| Crystal | Symmetry | System | Functional | Remark | Result |
|---|---|---|---|---|---|
| a Si vacancy near the interface of Al2O3 on Si(001) | - | 1.8 Å into the Si from interface 2, the lower (001) face of Si against Al2O3, at a site bonded to 4 Si | TASK | one site in one model; shallow levels aren't counted; a nearby site is lower; a lower state of another sort isn't counted; the defect moves or rebonds away from this site; includes a wider rearrangement of the stack; the carrier is trapped on other atoms nearby | energetically favored charge state with E$_{F}$ at the VBM of silicon 0.00 e; stable charge state with the Fermi level at the conduction band minimum of Si -2 e |
| ZrSSe(Se-Zr-S)/ZrSe$_{2}$ in AbC BcA stacking, ZrSSe on top and its atoms listed from the bottom | - | sites lettered from the bottom, anions in capitals, strained to a common lattice | r2SCAN+rVV10 | not checked against measurements | energy difference ΔE from the AbC AbC configuration 27.06 meV per unit cell; interlayer gap Δz between the interfacial atomic planes 3.246 Å; electrostatic potential offset between vacuum plateaus (top minus bottom) 81.9 mV; frequency of the shearing vibration between rigid layers 10.8 cm-1; out-of-plane rigid-layer mode frequency 31.5 cm-1; Δn$_{e}$ transferred from the lower to the upper layer 0.17 ×10¹² cm⁻² |
| theta-Al$_{2}$O$_{3}$ | C2/m, No. 12 | pair made of a F atom occupying an O lattice site and an interstitial H atom, charge -1, spin 1/2, on the O site with 3 Al at a mean 1.83 Å, about C1 symmetry, nucleus: O with 4 Al at 1.80 to 1.97 Å, 1.8 Å from the atom with the most spin | r2SCAN on HSE06 geometries | this charge is never the stable one | ¹⁷O quadrupolar coupling constant C$_{Q}$ 0.37 MHz; site spin magnetisation (Voronoi-cell integration) 0.054 electrons |
| GeSi$_{3}$ | P$\bar{4}$m2, No. 115 | Ta atom occupying a Si lattice site, an ordered alloy, on the 2g site with 2 Si + 2 Ge neighbours at a mean 2.38 Å | DD-RSH-CAM | spin-orbit coupling matters here, and is left out; less sure for a partly filled d or f shell; a charge may not be stable; this method missed its lab check | charge-state transition level (−/0) under the CBM 0.23 eV |
| SiH3CH3 adsorbed on Si-terminated IrSi(011) (axes b < a < c) precovered with 8.9 CH3 per nm² | - | 1.57 nm² cell | r2SCAN+rVV10//rev-vdW-DF2 | the same calculation in rev-vdW-DF2 missed its lab check on clean surfaces; the layer rearranges into a lower form than its reference | energy of adsorption (negative = exothermic) -0.27 eV |
| surface-bound AlClF$_{2}$ on aluminum-terminated NiAl(100) | - | - | RPBE//rev-vdW-DF2 | the same calculation in rev-vdW-DF2 missed its lab check on binding energies | adsorption free energy in the harmonic approximation at 200 °C and 10 Pa -0.73 eV; adsorption free energy in the harmonic approximation at 300 °C and 10 Pa -0.47 eV; adsorption free energy in the harmonic approximation at 400 °C and 10 Pa -0.21 eV |
| bulk AlSb (F-43m) in which 3.12% of the aluminum sites are occupied by carbon (impurity density 5.4×10²⁰ cm⁻³) | - | periodic array of neutral dopants, at the undoped r2SCAN+rVV10 lattice, no spin-orbit coupling | LAK on r2SCAN geometries | not checked against measurements | ΔE$_{VBM}$ (doped minus undoped, host cores aligned) 0.008 eV; valence-band-edge spectral weight after doping 97 %; C share of the VB edge 0.6 %; exchange splitting of the valence band maximum (minority minus majority spin) 0.016 eV; host-core-aligned shift of the conduction band minimum (CBM) with doping -0.015 eV; Bloch character retained by the conduction band edge 70 % |
| Pt | Fm$\bar{3}$m, No. 225 | interstitial S atom, most stable site, S taken from H2S with release of H2 | PBEsol on rescaled r2SCAN geometries | not checked against measurements; run without spin, though r2SCAN would give the crystal moments; the small cell strains the interstitial, raising its energy | solution energy E$_{sol}$ excluding zero-point energy 2.90 eV; heat of solution with the ZPE correction calculated in r2SCAN 2.84 eV |
| anatase TiO2 | I41/amd | Y on Ti's site next to Y on Ti's site, charge -1, spin 1/2, about C1 symmetry | HSE06 | - | combined contribution of all oxygen atoms to the net spin magnetisation 1.04 electrons; combined contribution of all titanium atoms to the net spin magnetisation -0.04 electrons; combined contribution of all yttrium atoms to the net spin magnetisation 0.00 electrons |
| amorphous gallium zinc oxide with an atomic Ga:Zn ratio of 1:2 | - | O atom (bonded to 1 Ga and 3 Zn; 3.98 Å from the defect) at interstitial H (charge -1; as a hydroxyl; nearest metals Zn at 2.2 Å, Zn at 2.4 Å, Zn at 2.4 Å, Zn at 2.4 Å and Zn at 2.7 Å) | HSE06 on r2SCAN geometries | such values missed their lab check; a learned potential made the glass; metals trap two of the electrons, and in HSE06 such forms are almost never as stable as charge +1; includes a lasting rearrangement of the glass | nuclear quadrupole coupling constant C_Q of ¹⁷O -3.26 MHz |
| amorphous SiO$_{2}$ with a free OH coverage of 1.4 per nm² | - | top Si atom (originally bonded to 4 O) carrying 2 dmae (the surface has 2 H on its O atoms; dmae = 2-dimethylaminoethoxide), 1.45 nm² cell | r2SCAN+rVV10 | a state may be metastable; another Si also takes a fifth neighbour, which the equation doesn't show; one patch of a glass that a learned potential made; the site is in a strained three-membered ring; the surface is metastable, as it has a lower form | Bader charge q of the silicon atom 3.34 e; total Bader charge of the ligands -1.56 e; outward relaxation of the Si atom -0.04 Å; minimum bond length of the Si atom to the surface 1.61 Å; number of bonds still linking the Si atom to the surface 2 |
| ZrHfO$_{4}$ | Pc, No. 7 | pair made of a Si atom occupying a Hf lattice site and a Ta atom occupying a Hf lattice site, polar orthorhombic phase, Hf and Zr in alternate (001) planes, charge 0, spin 1/2, about C1 symmetry, nucleus: Zr with 7 O at 2.06 to 2.26 Å, 3.35 Å from the atom with the most spin | HSE06 | this charge is never the stable one | site spin magnetisation (Voronoi-cell integration) 0.016 electrons; local s-channel spin population (PAW-sphere projection) 0.003 electrons; N$_{d}$↑ − N$_{d}$↓ in the atom's PAW sphere 0.013 electrons |